crystal	space group	theory	ΔE_coh (AFQMC − DFT) [eV atom⁻¹]
AgCu₂AsS₄	I4̄	AFQMC on cohesion (against r2SCAN+rVV10)	-0.18
MoB₂O₆	Cm	AFQMC on cohesion (against r2SCAN)	-0.09
MgScNH₂	P3m1	AFQMC on cohesion (against r2SCAN)	-0.08
BeSnAsP	Cc	AFQMC on cohesion (against r2SCAN)	0.04